With HSE06, we obtain for V2GeC in P63/mmc (at the r2SCAN equilibrium geometry) a product ρλ of resistivity and mean free path (constant mean free path, along a) of 16.5 ×10⁻¹⁶ Ω m², a product ρλ of resistivity and mean free path (constant mean free path, along c) of 13.5 ×10⁻¹⁶ Ω m² and a product ρλ of resistivity and mean free path (constant mean free path, from the conductivity's mean over directions) of 15.4 ×10⁻¹⁶ Ω m². With PBE0-D3(BJ), we obtain for the gas-phase reaction ZnEt2(SMe2) → ZnEt2 + Me2S (remark: not checked against measurements) a bond dissociation enthalpy at 298 K of 30.4 kJ/mol and a reaction entropy at 298 K and 1 bar of 160 J/(mol K).